Computed values

Calculations on Sc₂SeTe (P-6m2) with DFT-LDA yield an elastic modulus C13 of 74.17 GPa, an elastic modulus C33 of 149.5 GPa, an elastic modulus C44 of 79.82 GPa, a ν (Hill average) of 0.256, a longitudinal sound velocity vl (polycrystalline) of 5.170 km/s and a vt (polycrystal) of 2.962 km/s.